According to PBEsol, the (0 1 0) Al2InP2Sb surface [Imm2, #44] (12.4 Å film) has an electron affinity of 4.39 eV.

According to HSE06@PBE, the (11-20) AlInPSb surface [P3m1, #156] (4.2 Å film) has an electron affinity of 3.41 eV.

According to HSE12s, the (010) surface of CsTlF2 [C2/m] (8.3 Å film) has an electron affinity of 1.09 eV.

According to rev-vdW-DF2, the (001) surface of Pb2PdCl6 [P21/c] (8.1 Å film) has an electron affinity of 4.93 eV.

According to r²SCAN+D3(BJ), a 2D slab of PtHfS4 [C2/m, #12] (1 layer) has an electron affinity of 4.84 eV.

According to PBEsol, the (0 1 0) Zn3Cd2Se2Te3 surface [Cm, #8] (4.3 Å film) has an electron affinity of 3.34 eV.

At the r²SCAN+rVV10 level, the (0 1 0) Sn2PbK2Se4 surface [C2/m, #12] (6.2 Å film) shows an electron affinity of 3.21 eV.

According to r²SCAN, the (10-10) manganese monoselenide surface [P63mc, #186] (7.2 Å film) (remark: not the ground state) has an electron affinity of 4.00 eV.

At the HISS level, the (1 1 0) Ni3Cs2S4 surface [Fmmm, #69] (10.1 Å film) shows an electron affinity of 3.02 eV.

According to HSE06, the (11-20) AlGa3N2P2 surface [R3m, #160] (3.5 Å film) has an electron affinity of 2.98 eV.

According to SG4, the (11-20) Zn2CdS2Te surface [P3m1, #156] (4.1 Å film) has an electron affinity of 3.29 eV.

According to rVV10, a sheet of ZrSn3Se8 [P2/m] (1 layer) has an electron affinity of 6.11 eV.

According to HISS, the (0 1 0) In3ScS6 surface [P21/m, #11] (5.7 Å film) has an electron affinity of 4.85 eV.

According to LDA, the (10-10) PtCuF6 surface [R-3, #148] (5.8 Å film) has an electron affinity of 8.73 eV.

According to HSE06, the (0001) BiYO3 surface [R-3, #148] (9.8 Å film) has an electron affinity of 3.04 eV.

According to PBEsol+D3(BJ), the (100) surface of ZnSiO3 [Pnma] (9.8 Å film) has an electron affinity of 3.73 eV.

At the r²SCAN level, the (10-11) surface of Ca3N2 [P-3m1] (17.8 Å film) shows an electron affinity of 1.29 eV.

At the r²SCAN level, the (010) surface of SnGeBi2Se5 [Cm] (5.8 Å film) shows an electron affinity of 3.40 eV.

At the PBEsol level, the (0 1 0) Zn4MgSe4Te surface [Imm2, #44] (4.1 Å film) shows an electron affinity of 3.41 eV.

At the r²SCAN level, the (0 1 0) Hg2SnCs2Te4 surface [C2/m, #12] (9.4 Å film) shows an electron affinity of 2.98 eV.

At the PBEsol level, the (0 1 0) CdMgSSe surface [Cm, #8] (8.3 Å film) shows an electron affinity of 3.92 eV.

According to r²SCAN, the (1 0 1) AuLaO surface [P4/nmm, #129] (3.5 Å film) has an electron affinity of 2.37 eV.

At the PBEsol+D3 level, a 2D slab of boron monoselenide shows an electron affinity of 2.90 eV.

At the r²SCAN level, the (11-20) surface of UV2O6 [P-31m] (4.9 Å film) (remark: doubtful) shows an electron affinity of 4.59 eV.

At the PBEsol level, the (0 1 0) HgMg2Se3 surface [Cc, #9] (19.1 Å film) shows an electron affinity of 4.56 eV.

At the r²SCAN+SOC level, the (1 0 0) MgBaAsF surface [P4/nmm, #129] (10.9 Å film) shows an electron affinity of 2.20 eV.

According to r²SCAN+D3(BJ), a 2D slab of vanadium(IV) selenide [R3m, #160] (1 layer) has an electron affinity of 5.24 eV.

According to HSE06, the (0 1 0) LiPoO2Br surface [P21/m, #11] (8.2 Å film) has an electron affinity of 3.29 eV.

According to HSE06, the (1 0 0) Hg2Cd2MgS5 surface [I-4m2, #119] (4.1 Å film) has an electron affinity of 3.69 eV.

At the PBEsol level, the (0 1 0) potassium tribromide surface [P-1, #2] (12.3 Å film) shows an electron affinity of 4.89 eV.

According to mBEEF, the (0 0 1) AgScTe2 surface [P-421m, #113] (9.1 Å film) has an electron affinity of 4.21 eV.

At the LDA level, the (1 0 0) HgCdS2 surface [Pna21, #33] (3.6 Å film) shows an electron affinity of 4.32 eV.